Calculated properties

* gas-phase reaction AlH2(NiPr2) → AlH2(NHiPr) + propene: ωB97M(2)//PBE0-D3(BJ) (remark: not checked against measurements) activation enthalpy at 298 K (one step) 294.8 kJ/mol
* gaseous GaH(OMe), name: hydrido(methoxo)gallium: B2GP-PLYP-D3(BJ)//ωB97X-D3(BJ) (remark: not checked against measurements) vertical ionization energy 8.06 eV, adiabatic ionization energy 7.01 eV, vertical electron affinity 0.97 eV, adiabatic electron affinity 1.43 eV, anion vertical detachment energy 1.82 eV
* Ba-substituted Pbca ZrO$_2$ (antipolar orthorhombic), Ba/(all cations) = 3.12%, compensating O vacancy site fraction = 1.56%, on a (111) polar-phase template at -1% epitaxial strain, in its own energetically favored orientation, one Zr$_{31}$BaO$_{63}$ quasirandom configuration: r²SCAN+rVV10 volume per cation site 33.76 Å³, mean in-plane stress (positive if tensile) -2.3 GPa
* electron-attachment-induced cleavage of vapor-phase ZrH$_2$Cl into neutral ZrH$_2$ and the atomic chlorine anion: CCSD(T)//ωB97X-D3(BJ) (remark: not checked against measurements; a structure keeps a stray imaginary mode) thermochemical threshold energy at 0 K 1.88 eV
* GaAs [F-43m], interstitial Cu at the Ga core of the 30° Shockley partial, Burgers vector 1/6⟨112⟩, line along ⟨110⟩, glide plane (111), core structure: glide set, with its core atoms paired along the line, one defect per 16.0 Å of line: HSE06 on r²SCAN geometries (remark: the same calculation in r2SCAN missed its lab check in Si; includes the potential of a charged line, which depends on the cell) binding energy to the dislocation (positive if they attract, charge +1) 0.66 eV
* baddeleyite-type hafnium(IV) oxide, Y$_{Hf}$–Si$_{Hf}$ complex, charge -1, C1 symmetry, local vibrational mode: the 2nd highest of 3, mainly a stretch of O-Si: PBEsol at r²SCAN's lattice (remark: its lab check passed, but had no case like this; the structure may be metastable in r2SCAN) harmonic wavenumber 870 cm-1
* amorphous mixed oxide of indium, gallium and zinc in the atomic proportions 2:3:1, Ga atom (neighbours O at 1.83, 1.84 and 1.91 Å; nearest metal Zn at 3.12 Å; 1.85 Å from the defect) with the most spin in its sphere at an O vacancy (charge +1; the missing O was bonded to 2 Ga and 1 Zn; nearest metals Ga at 1.8 Å, Zn at 2.0 Å, In at 2.5 Å, Ga at 3.0 Å and Zn at 3.2 Å): r2SCAN meta-GGA (remark: a learned potential made the glass; it may ionize in a larger cell; this form is never the stable one in HSE06) net s spin on the atom (in its PAW sphere) 0.107 electrons, net p spin on the atom (in its PAW sphere) 0.092 electrons, net d spin on the atom (in its PAW sphere) 0.006 electrons
* the first transition state in the aqueous cleavage of the Si-Si bond of SiH2(OH)-Si(OH)3 (a cluster model of silicon) by HF, 3 further explicit waters, etchant at 1 mol/L, associative path; at this point: Si-F forms and 2 H transfers: B3LYP-D4/C-PCM Si-Si distance (bond to the leaving group) 2.350 Å, magnitude of the imaginary frequency 98 cm-1, Si-F distance (forming bond) 2.569 Å, angle between the forming bond and the bond to the leaving group 85 degrees